DFT results

Q: What does r2SCAN give for cubic MnPd6Bi [Fm-3m]?
A: The E_f is -0.30 eV per atom.

Task: estimate the r2SCAN+rVV10 result for monoclinic LaGeSe3 [P2_1/c].
Answer: E_f -1.34 eV per atom

Q: What does r2SCAN give for hexagonal Sc3AlC2 [P6_3/mmc] (nonmagnetic calculation)?
A: The E_f is -0.47 eV per atom.

Q: What does r2SCAN give for triclinic Mn6Fe7 [P-1]?
A: The E_f is 0.10 eV per atom.

Task: estimate the r2SCAN+rVV10 result for rhombohedral Hf2Ru3Sb2 [R3m].
Answer: E_f -0.68 eV per atom

Task: estimate the HSE06 result for tetragonal Ba3In2O6 [I4/mmm].
Answer: E_f -2.20 eV per atom

Q: What does r2SCAN give for monoclinic vanadyl arsenate (VO(AsO4)) [P2_1/c]?
A: The E_f is -1.85 eV per atom.

Q: What does r2SCAN give for olivine-type NaGdGeO4?
A: The E_f is -2.63 eV per atom.

Q: What does r2SCAN give for tetragonal Y4CS3 [I4/mmm]?
A: The E_f is -1.88 eV per atom.

Q: What does r2SCAN give for cubic Hf6Zn6B [Fd-3m] (nonmagnetic calculation)?
A: The E_f is -0.28 eV per atom.

Q: What does r2SCAN+rVV10 give for orthorhombic BaGdCuSe3 [Cmcm]?
A: The E_f is -1.84 eV per atom.

Task: estimate the r2SCAN result for Pb8Te [I4/mmm].
Answer: E_f 0.00 eV per atom

Q: What does BEEF-vdW give for orthorhombic MgAg5Hg2 [Pbam]?
A: The E_f is 0.03 eV per atom.

Task: estimate the r2SCAN+rVV10 result for Cu2SnSeS2 [Cmc21].
Answer: E_f -0.39 eV per atom

Q: What does r2SCAN give for ZnCo3Fe8O16 [P-4m2]?
A: The E_f is -1.55 eV per atom.

Task: estimate the r2SCAN result for monoclinic AgPtO2 [P2/m].
Answer: E_f -0.44 eV per atom